Compound & Space group & Method & DOS near E$_F$ (about ±0.4 eV) [states/eV per atom] \\
\hline
HfRuGa$_5$ & P4/mmm, No. 123 & r²SCAN+SOC & 0.336 \\